Simulation summary

Crystal & Symmetry & Functional & Result \\
\hline
ScTiTaO6 & P42nm, tetragonal & r²SCAN & magnitude of CQ(Ti) 11.0 MHz; frequency of the uppermost Ti NQR line 2.35 MHz; tantalum electric field gradient (Vzz) -14.4 ×10²¹ V/m²; ηQ(Ta) 0.39; magnitude of CQ(Ta) 1100 MHz; frequency of the uppermost Ta NQR line 232 MHz \\
LiTaF6 & R-3, rhombohedral & r²SCAN & magnitude of CQ(Ta) 53.8 MHz; frequency of the uppermost Ta NQR line 11.5 MHz; fluorine electric field gradient (Vzz) 4.98 ×10²¹ V/m²; ηQ(F) 0.09 \\
Eu2Ir2GeC & Immm, orthorhombic & r²SCAN & magnitude of CQ(Ge) 70.0 MHz; frequency of the uppermost Ge NQR line 10.7 MHz; carbon electric field gradient (Vzz) -4.47 ×10²¹ V/m²; ηQ(C) 0.09 \\
Mn3VBr8 & R-3m, rhombohedral & r2SCAN+U+rVV10 & magnitude of CQ(V) 0.136 MHz; frequency of the uppermost V NQR line 0.029 MHz \\
CaLa2Au2 & P4/mbm & r²SCAN & magnitude of CQ(La) 15.2 MHz; frequency of the uppermost La NQR line 3.09 MHz \\
Y3FeGa3Ge2 & P-62m, hexagonal & r²SCAN & magnitude of CQ(Ga) 39.2 MHz; frequency of the uppermost Ga NQR line 19.6 MHz; germanium electric field gradient (Vzz) -9.92 ×10²¹ V/m²; ηQ(Ge) 0.00; magnitude of CQ(Ge) 47.0 MHz; frequency of the uppermost Ge NQR line 7.84 MHz \\
Hg4InBr & P-1, triclinic & r²SCAN & magnitude of CQ(Br) 54.9 MHz; frequency of the uppermost Br NQR line 27.5 MHz \\
KSbIF3 & P-1, triclinic & r²SCAN & magnitude of CQ(Sb) 374 MHz; frequency of the uppermost Sb NQR line 110 MHz; iodine electric field gradient (Vzz) -13.5 ×10²¹ V/m²; ηQ(I) 0.57; magnitude of CQ(I) 225 MHz; frequency of the uppermost I NQR line 64.0 MHz \\
Cs3Sc3ZrTe8 & R-3m & r2SCAN+rVV10 & magnitude of CQ(Sc) 3.12 MHz; frequency of the uppermost Sc NQR line 0.609 MHz; zirconium electric field gradient (Vzz) -0.67 ×10²¹ V/m²; ηQ(Zr) 0.00; magnitude of CQ(Zr) 2.87 MHz; frequency of the uppermost Zr NQR line 0.861 MHz \\
Ta2NbRuPt2 & Pmma, orthorhombic & r²SCAN & magnitude of CQ(Nb) 29.4 MHz; frequency of the uppermost Nb NQR line 4.91 MHz; ruthenium electric field gradient (Vzz) -6.21 ×10²¹ V/m²; ηQ(Ru) 0.16; magnitude of CQ(Ru) 69.0 MHz; frequency of the uppermost Ru NQR line 20.6 MHz \\
Tl3SBr & C2/m & r2SCAN+rVV10 & magnitude of CQ(Br) 20.8 MHz; frequency of the uppermost Br NQR line 11.0 MHz \\
KBCl4 & P21/m, monoclinic & r2SCAN+rVV10 & magnitude of CQ(B) 0.017 MHz; frequency of the uppermost B NQR line 0.008 MHz \\
La6CoRuSn2 & I4/mmm, tetragonal & r²SCAN & magnitude of CQ(Ru) 14.8 MHz; frequency of the uppermost Ru NQR line 4.45 MHz; tin electric field gradient (Vzz) -0.62 ×10²¹ V/m²; ηQ(Sn) 0.00 \\
pyroxene-type BiGaO3 & - & r²SCAN & magnitude of CQ(Ga) 16.0 MHz; frequency of the uppermost Ga NQR line 8.20 MHz \\
Zr3N & R-3c & r²SCAN & magnitude of CQ(N) 0.123 MHz; frequency of the uppermost N NQR line 0.092 MHz \\
C21H17AsO & P21 & r2SCAN+rVV10 & magnitude of CQ(O) 10.7 MHz; frequency of the uppermost O NQR line 2.97 MHz \\
LaPdSn3 & I4mm, tetragonal & r²SCAN & magnitude of CQ(Pd) 28.9 MHz; frequency of the uppermost Pd NQR line 8.66 MHz \\
CuCoAlSe4 & P4122 & r²SCAN & magnitude of CQ(Co) 8.30 MHz; frequency of the uppermost Co NQR line 1.73 MHz; aluminum electric field gradient (Vzz) -0.43 ×10²¹ V/m²; ηQ(Al) 0.53; magnitude of CQ(Al) 1.52 MHz; frequency of the uppermost Al NQR line 0.434 MHz \\
BaPdPtSb2 & I4/mmm, tetragonal & r2SCAN+rVV10 & magnitude of CQ(Pd) 26.0 MHz; frequency of the uppermost Pd NQR line 7.33 MHz \\
NaGdAs2O7 & C2 & r²SCAN & magnitude of CQ(Gd) 187 MHz; frequency of the uppermost Gd NQR line 94.7 MHz; arsenic electric field gradient (Vzz) 13.3 ×10²¹ V/m²; ηQ(As) 0.09; magnitude of CQ(As) 99.9 MHz; frequency of the uppermost As NQR line 50.0 MHz \\
ordered Ga0.5Al0.5Bi & R3m, rhombohedral & r2SCAN+rVV10 & magnitude of CQ(Al) 0.186 MHz; frequency of the uppermost Al NQR line 0.056 MHz \\
ZrVMo14 & Cmmm, orthorhombic & r²SCAN & magnitude of CQ(V) 0.893 MHz; frequency of the uppermost V NQR line 0.172 MHz \\
SrSc2S4 & Cmcm, orthorhombic & r²SCAN & magnitude of CQ(Sc) 14.5 MHz; frequency of the uppermost Sc NQR line 3.06 MHz \\
ScZr2Fe9 & R-3m & r²SCAN & magnitude of CQ(Zr) 8.09 MHz; frequency of the uppermost Zr NQR line 2.43 MHz \\
Ca2MgPt4Sn3 & P-4m2 & r²SCAN & magnitude of CQ(Mg) 1.73 MHz; frequency of the uppermost Mg NQR line 0.520 MHz \\
LaGaTe2 & R-3m, rhombohedral & r2SCAN+rVV10 & magnitude of CQ(Ga) 1.62 MHz; frequency of the uppermost Ga NQR line 0.810 MHz; tellurium electric field gradient (Vzz) 2.60 ×10²¹ V/m²; ηQ(Te) 0.00 \\
MgTa2Co2 & P4/mbm, tetragonal & r²SCAN & magnitude of CQ(Ta) 1658 MHz; frequency of the uppermost Ta NQR line 354 MHz; cobalt electric field gradient (Vzz) 4.64 ×10²¹ V/m²; ηQ(Co) 0.02; magnitude of CQ(Co) 47.1 MHz; frequency of the uppermost Co NQR line 10.1 MHz \\
BaSrPdAu & Amm2 & r²SCAN & magnitude of CQ(Sr) 14.9 MHz; frequency of the uppermost Sr NQR line 2.45 MHz; palladium electric field gradient (Vzz) -5.57 ×10²¹ V/m²; ηQ(Pd) 0.38; magnitude of CQ(Pd) 88.8 MHz; frequency of the uppermost Pd NQR line 25.9 MHz \\
Zr3GeTe3 & I4132, cubic & r2SCAN+rVV10 & magnitude of CQ(Ge) 1.51 MHz; frequency of the uppermost Ge NQR line 0.251 MHz; tellurium electric field gradient (Vzz) 7.64 ×10²¹ V/m²; ηQ(Te) 0.01 \\
La2PdGe & P21/m & r²SCAN & magnitude of CQ(Ge) 15.5 MHz; frequency of the uppermost Ge NQR line 2.50 MHz \\
Zr3Co2Zn & P4/mmm, tetragonal & r²SCAN & magnitude of CQ(Zn) 1.75 MHz; frequency of the uppermost Zn NQR line 0.524 MHz \\
LiIn(CN2)2 & Pbcn, orthorhombic & r²SCAN & magnitude of CQ(In) 45.7 MHz; frequency of the uppermost In NQR line 7.46 MHz; carbon electric field gradient (Vzz) -4.19 ×10²¹ V/m²; ηQ(C) 0.01 \\